Calculated properties

the (001) PdAu2Cu2Zn2 surface (space group C2/m) (18.8 Å thick film) was studied in PBEsol, where its DOS within ~0.2 eV of E_F equals 0.288 states/eV per atom.

A slab model of the (11-20) surface of In2Ga2P3As (≈10-Å-thick layer, indices in the ordered crystal's lattice basis) was studied in HSE06, where its EA equals 3.51 eV.

Within vdW-DF-cx, Rh substituting for V in paramontroseite VO2 (space group Pnma) (1 in 8) is found to have a DOS within ~0.4 eV of E_F of 0.479 states/eV per atom, a degree of spin polarisation around E_F of 69.67 %, a net spin magnetic moment per cell of 5.805 μ_B and a largest on-site spin moment of 1.103 μ_B.

Within r2SCAN, the (100) UCoAs2 surface (space group P4/nmm) (3.9 Å thick film) is found to have a DOS within ~0.2 eV of E_F of 0.984 states/eV per atom, a degree of spin polarisation around E_F of 41.30 % and a largest on-site spin moment of 1.799 μ_B.